DFT results

- B1 magnesium oxide, (110) face, 4.5 Å thick film: LDA surface energy σ 2.85 J/m^2 [measured: MgO (Fm-3m): mean surface energy = 1.04 J/m² (powder, smoke particles, heat of solution)]
- ZrO2, (100) film, about 8 Å thick, with Se for the outermost O: RPBE valence band maximum below the vacuum level 6.31 eV
- ordered GaP0.75As0.25 [Amm2], Ga-site Ge (GeGa) (next to 2 As and 2 P), on 1 of 16 sublattice sites: r2SCAN a-axis length 3.935 Å, unit-cell edge length b 7.788 Å, c 10.94 Å, mean dopant-site bond length (CN = 4) 2.419 Å, per-atom volume change ΔV/V_0 0.479 %
- YSc2In2N5 [I4mm], (110) face, 9.4 Å thick film: PET-OMat-S (machine-learned potential) surface energy σ 0.80 J/m^2
- tantalum hemicarbide, (11-20) film, t ≈ 8 Å, outermost Ta atoms replaced with Hf: PBEsol mean density of states in a window of roughly ±0.2 eV centred on E_F 0.881 states/eV per atom
- YCl3 [C2/m], sheet, 1 layer: rSCAN valence band maximum below the vacuum level 8.80 eV
- europium iron arsenide [I4/mmm], (101) face, 11.0 Å thick film: PBEsol E_vac − E_F 4.55 eV
- Ba2CeSnO6 [P4/mmm]: MACE-MPA-0 (machine-learned potential) atomic volume 16.2 Å³ per atom
- ZrPtSi2 [Pmn21], (100) face, 8.1 Å thick film: rev-vdW-DF2 (remark: doubtful: it includes the strain energy of another functional's geometry) surface energy σ 1.39 J/m^2
- chalcopyrite MgSnAs2 [I-42d], (110) face, 8.6 Å thick film: r2SCAN CBM depth below vacuum 4.28 eV
- fcc gold, (111) face, 14.2 Å thick film: PBEsol+D3(BJ) surface energy σ 1.82 J/m^2 [measured: Au (Fm-3m): mean surface energy = 1.41 J/m² (near melting point)]
- CuFeSe2 [P3m1], (11-20) surface, 3.9 Å film: PBEsol (remark: doubtful: it includes the strain energy of another functional's geometry) surface energy σ 0.42 J/m^2
- ordered Sn0.25Si0.75 [Pmma], neutral Sn vacancy defect (VSn), 32 atoms per supercell: PBE mean radial displacement of the defect's first coordination shell (positive outward) -0.330 Å, largest displacement magnitude among host-lattice atoms 0.525 Å
- As4P [Cm], As-site Si (SiAs) (site 3 of 8), on 1 of 24 sublattice sites: PET-OMAD-S (machine-learned potential) (remark: doubtful: it includes the strain energy of another functional's geometry) energy of substitution 0.11 eV
- In2TeSe [Cm], sheet, 1 layer: PBE+D3(BJ) (remark: doubtful) CBM depth below vacuum 4.08 eV
- wurtzite indium nitride [P63mc], (11-20) face, 7.2 Å thick film: HSEsol CBM depth below vacuum 4.79 eV [measured: InN (P63mc): electron affinity = 5.8 eV (approximate)]
- Mo4Se4TeS3, sheet: PBEsol (remark: doubtful: it includes the strain energy of another functional's geometry) ΔE_mix vs. isostructural 2D MoSeTe and 2D MoSeS 16.91 meV atom⁻¹
- WRu [R-3m], (11-20) face, 4.1 Å thick film: PBE E_vac − E_F 4.06 eV
- CsAlO2 [Fd-3m], Zn substituting for Al, 1 in 8: PBEsol net spin magnetic moment per cell 0.999 Bohr magnetons, max. atomic spin moment m_s 0.117 Bohr magnetons
- Ca2NF [R-3m], neutral Ca vacancy, 28-atom cell: PBE net spin magnetic moment per cell 2 Bohr magnetons, max. atomic spin moment m_s 0.450 Bohr magnetons
- CsScMoWO8 [P3m1]: LDA (remark: doubtful: it includes the strain energy of another functional's geometry) formation enthalpy -2.73 eV/atom
- NbW3S4Te4 [Pm]: optB88-vdW formation enthalpy -0.56 eV/atom
- L12 Ni3Fe [Pm-3m], (111) surface, 6.1 Å film: PET-OMat-S (machine-learned potential) surface energy σ 2.11 J/m^2
- cadmium chloride, sheet: PBEsol+D3 CBM depth below vacuum 4.04 eV
- TaVO5 [P21/m], (010) surface, 9.3 Å film: PBEsol valence band maximum below the vacuum level 6.37 eV
- beta-zinc pyrovanadate [C2/m]: HSE06 calculated band gap 3.32 eV
- Sr2GaAl2Ge [Pmm2], neutral Ge vacancy, 24-atom cell, from the pure elements: MACE-MPA-0 (machine-learned potential) defect formation enthalpy ΔH_f 2.24 eV
- HgIn, (11-20) film, t ≈ 7 Å, outermost Hg atoms replaced with Tl: PBE (remark: doubtful) mean density of states in a window of roughly ±0.2 eV centred on E_F 0.521 states/eV per atom
- indium monosulfide [C2/m], sheet, 1-layer slab: r²SCAN+D4 CBM depth below vacuum 3.61 eV
- K2TaNbO6 [Fm-3m], Na substituting for K, 1 in 8: r2SCAN a-axis length 7.993 Å, per-atom volume change ΔV/V_0 0.029 %
- cubic scandium fluoride, Sc-site Mn (MnSc), on 1 of 8 sublattice sites: PBE a-axis length 4.040 Å, mean dopant-site bond length (CN = 6) 1.969 Å, per-atom volume change ΔV/V_0 -1.628 %
- YInN2 [P4/nmm], (100) surface, 6.9 Å film: PBEsol (remark: doubtful: it includes the strain energy of another functional's geometry) surface energy σ 1.86 J/m^2